## strontium calcium magnesium chloride (Sr<sub>2</sub>CaMgCl<sub>8</sub>) (Cmmm), +2% biaxial strain in the (100) plane
TM results
strain-induced change in total energy: 4.702 meV atom⁻¹
average in-plane stress (σ<sub>xx</sub> + σ<sub>yy</sub>)/2 (tensile > 0): 1.391 GPa

## Cd3 S2 Te1 (P-3m1)
optB88-vdW results
volume: 23.5 Å^3/atom

## F1 O1 P1 (P2<sub>1</sub>), +3.6% uniaxial strain along [001], other dimensions held
GLLB-SC results
effective mass of electrons: 1.84 mₑ

## C<sub>8</sub>H<sub>16</sub>N<sub>2</sub>O<sub>8</sub>S<sub>2</sub> (P-1), -1.5% uniaxial strain along [001], other dimensions held
rVV10 results
strain-induced change in total energy: 0.187 meV atom⁻¹
σ<sub>uniaxial</sub> (tensile > 0): -0.519 GPa

## Ag1 I6 Mn1 Sn1 Tl1 (R3)
LAK results
calculated bandgap: 2.15 eV

## CS2 (P-3m1)
TM results
remark: doubtful: it includes the strain energy of another functional's geometry
energy relative to the Pa-3 phase: 1075 meV atom⁻¹

## Pb4Cd2O4BrCl3 (P1), +0.75% biaxial strain in the (010) plane
DSH results
calculated bandgap: 4.04 eV

## intermetallic TaPt<sub>3</sub> (Pm-3m), +2% biaxial strain in the (110) plane
r2SCAN results
calculated bandgap: 0.00 eV

## Al3 S1 Se2 (C2/c)
PET-MAD-S 1.6 (machine-learned potential) results
bulk modulus K: 66 GPa

## lanthanum zinc platinum oxide (La<sub>2</sub>ZnPtO<sub>6</sub>) (C2/m)
MACE-MPA-0 (machine-learned potential) results
volume: 13.0 Å^3/atom

## ordered AlSe<sub>0.25</sub>S<sub>0.75</sub> (Cm)
LDA results
direction-averaged hole mass m<sub>h</sub> (harmonic mean): 0.499 mₑ

## ordered Cd<sub>0.25</sub>Hg<sub>0.75</sub>Te (R3m)
PBEsol results
volume: 34.5 Å^3/atom